Calculated properties

Within PET-MAD-S 1.6+D3(BJ) (machine-learned potential), InAl4As4Sb [Imm2] is found to have an elastic Debye temperature θD of 318.3 K. Ca2La2Ag2SeS5 [Cm] was studied in PBEsol, where its elastic Debye temperature θD equals 262.3 K. PtAlO2 [R-3m] was studied in BEEF-vdW, where its elastic Debye temperature θD equals 497.6 K. Within BEEF-vdW, NiCuAl2 [P4/mmm] is found to have an elastic Debye temperature θD of 462.8 K. Nb4InGa [C2/m] was studied in PBEsol, where its elastic Debye temperature θD equals 336.7 K. Within PET-OMat-S (machine-learned potential), SrCaSn2Te2S2 [P2/m] is found to have an elastic Debye temperature θD of 241.9 K. Sn3Ge3Si2 [Pmm2] was studied in PBEsol, where its elastic Debye temperature θD equals 288.0 K. Mg2TiTaN4 [P2/m] was studied in PBEsol, where its elastic Debye temperature θD equals 739.7 K. WGe5C6 [C222] was studied in GFN1-xTB (tight binding), where its elastic Debye temperature θD equals 499.7 K. TiNbRu4Al2 [Pmm2] was studied in PBEsol, where its elastic Debye temperature θD equals 381.0 K. TiAgAl2 [P-6m2] was studied in r²SCAN, where its elastic Debye temperature θD equals 461.5 K. Within PBEsol, LiScSTe [Cc] is found to have an elastic Debye temperature θD of 165.1 K. SrAuSb [P-6m2] was studied in PBEsol, where its elastic Debye temperature θD equals 197.9 K. Within PBEsol, KBiF4 [I41/amd] is found to have an elastic Debye temperature θD of 281.3 K. Within PBEsol, NaLiIn2Te4 [I-4] is found to have an elastic Debye temperature θD of 125.9 K. Within r²SCAN, CaCu2SiS2Se2 [Fmm2] is found to have an elastic Debye temperature θD of 289.8 K. Within PBEsol, BaIrNiAg [R3m] is found to have an elastic Debye temperature θD of 199.5 K. MgCdHgTe3 [P-4m2] was studied in PBEsol, where its elastic Debye temperature θD equals 154.7 K. Within PBEsol, RhNi [P4/mmm] is found to have an elastic Debye temperature θD of 480.0 K. Al4P2AsSb [Pmm2] was studied in GFN1-xTB (tight binding), where its elastic Debye temperature θD equals 342.2 K. K4NiP2S8 [P-1] was studied in PBEsol, where its elastic Debye temperature θD equals 196.6 K. Within PET-OMAD-S (machine-learned potential), Al2NP [Cm] is found to have an elastic Debye temperature θD of 645.2 K. Ga2InB2P5 [Cm] was studied in MACE-MPA-0 (machine-learned potential), where its elastic Debye temperature θD equals 401.9 K. Sc2YAlN4 [P3m1] was studied in PBEsol, where its elastic Debye temperature θD equals 506.1 K. VZn2Al [P4/mmm] was studied in PBEsol, where its elastic Debye temperature θD equals 513.7 K. Within PBEsol, CaZnF5 [C2/c] is found to have an elastic Debye temperature θD of 369.6 K. Within SevenNet-0+D3(BJ) (machine-learned potential), Sc4Al3InO12 [P-1] is found to have an elastic Debye temperature θD of 682.7 K. ZrSiC2 [P63mc] was studied in PBEsol, where its elastic Debye temperature θD equals 448.6 K. KYSSe [R3m] was studied in PBEsol, where its elastic Debye temperature θD equals 299.8 K. Within BLYP+D3, CsKBr2 [R-3m] is found to have an elastic Debye temperature θD of 142.9 K. Within HSE06, HfTiCo2W2 [Imm2] is found to have an elastic Debye temperature θD of 350.1 K. Ge3TiO8 [P2/m] was studied in r²SCAN, where its elastic Debye temperature θD equals 778.0 K.